Compound	Symmetry	Case	Method	Remark	Substitution energy [eV]
LaAl3O6	C2/c	Hf substitutional on La, substituted fraction x = 1/4	GGA-PBEsol	-	3.25
NiZrGeAs	P4/nmm	Pt substitutional on Ni, substituted fraction x = 1/8	PET-OMat-S (machine-learned potential)	-	0.40
FeCo2	P-3m1	Cu substituting for Fe, 1 in 12	SevenNet-l3i5 (machine-learned potential)	-	-0.70
HfS3	P21/m	Ga substituting for Hf, 1 in 8	MACE-MPA-0+D3(BJ) (machine-learned potential)	-	4.59
Ba5Al6	P-6m2	Rb substitutional on Ba (5-fold site), substituted fraction x = 1/15	r2SCAN+D3(BJ)	-	1.06
HfTi3Ge2Si6	C2	Sb substitutional on Ge (10-fold site), substituted fraction x = 1/6	r2SCAN+SOC	doubtful: it includes the strain energy of another functional's geometry	0.73
benitoite-type BaSi4O9	-	Au substitutional on Si (6-fold site), substituted fraction x = 1/8	r²SCAN	-	10.34
MgBeSi2P4	I-4	Cd substituting for Mg, 1 in 4	r²SCAN	-	0.94
HfTi4NbN6	P4mm	vanadium substitutional on Hf, substituted fraction x = 1/4	N12	doubtful: it includes the strain energy of another functional's geometry	1.39
Y8GeP3Se4	R-3m	S substitutional on P, substituted fraction x = 1/6	r²SCAN	-	-0.62
trirutile-type NiTa2O6	-	Zn substitutional on Ta, substituted fraction x = 1/8	GAM	doubtful: it includes the strain energy of another functional's geometry	8.06
TaWV2C4	P2/m	Mo substituting for W, 1 in 4	r²SCAN	-	-0.21
Sr2AuCu	P21/m	Na substituting for Sr (next to 3 Au and 4 Cu), 1 in 16	PET-MAD-S 1.6 (machine-learned potential)	-	0.73
Ba2In2O5	C2/m	Ga substitutional on In, substituted fraction x = 1/8	PET-OMat-S (machine-learned potential)	-	-0.69
palmierite-type Ba3V2O8	-	Ti substitutional on vanadium, substituted fraction x = 1/4	r²SCAN	-	1.93
Ge3Si2C	P3m1	Ga substitutional on Si (site 1 of 2), substituted fraction x = 1/18	vdW-DF3-opt2	doubtful: it includes the strain energy of another functional's geometry	0.14
Ba2BiTaO6	C2/m	Sr substituting for Ba, 1 in 8	r²SCAN	-	0.07
rhombohedral Sb2Te3	-	Pd substitutional on Sb, substituted fraction x = 1/14	r2SCAN+D3(BJ)-ATM+SOC	doubtful: it includes the strain energy of another functional's geometry	0.24
HgAl2S4	I-4	Cd substitutional on Al (site 1 of 2), substituted fraction x = 1/10	GGA-PBEsol	-	2.88
Ta3AlC2	P63/mmc	Pt substituting for Al, 1 in 8	GGA-PBEsol	-	0.40
Be6NiZn	R-3m	Fe substitutional on Be (next to 10 Be, 1 Ni and 3 Zn), substituted fraction x = 1/24	r2SCAN+rVV10	-	0.40
Ba2ThAg2Se5	C2/m	Sr substitutional on Ba, substituted fraction x = 1/6	BEEF-vdW	doubtful: it includes the strain energy of another functional's geometry	0.35
In3Sn	P4/mmm	Ge substituting for Sn, 1 in 8	HSE06	-	0.47
Ta2Si	I4/mcm	Nb substitutional on Si, substituted fraction x = 1/8	r²SCAN	-	4.10
Pt7Ni	Fm-3m	Ag substitutional on Ni, substituted fraction x = 1/4	MACE-MPA-0 (machine-learned potential)	-	0.17
MgRh4Zn2In	P4/mmm	Au substitutional on Mg, substituted fraction x = 1/4	r2SCAN+SOC	-	1.50
MnRh2S4	I41/amd	Pt substituting for Rh, 1 in 8	LDA	doubtful: it includes the strain energy of another functional's geometry	0.81
211 MAX phase Nb2AlC	-	W substitutional on Al, substituted fraction x = 1/8	r²SCAN	doubtful	2.20
zinc-blende GaP	-	Pd substitutional on Ga, substituted fraction x = 1/27	r²SCAN	doubtful	1.84
ZrSnS2Se2	C2/m	Pt substitutional on Sn, substituted fraction x = 1/6	rVV10	-	0.05
In6GaP4As3	Cm	S substituting for As (next to 4 In), 1 in 9	HSE06	-	0.34
Pt2NiCuAl6	P3m1	Ge substituting for Al (next to 3 Cu and 3 Pt), 1 in 24	optB88-vdW	doubtful: it includes the strain energy of another functional's geometry	1.47